First-principles data

* unsupported (010) nanosheet comprising 6 cationic layers of orthorhombic Pca21-Hf<sub>0.5</sub>Zr<sub>0.5</sub>O<sub>2</sub>, [001] polar axis, layer-by-layer Hf/Zr ordering, biaxial strain ε = -3%, adsorbate-free: one-shot HSE06 on r2SCAN+rVV10 orbitals and geometries (remark: not checked against measurements; the k-mesh can miss a band edge) ionisation potential averaged over the two faces 8.41 eV, average electron affinity (EA) of the top and bottom surfaces 3.09 eV, calculated energy gap (counting any surface states) 5.33 eV
* surface-bound NH<sub>3</sub> on silicon-terminated tetragonal MoSi<sub>2</sub>(112): RPBE//rev-vdW-DF2 (remark: the same calculation in rev-vdW-DF2 missed its lab check) energy of adsorption (negative = exothermic) -0.59 eV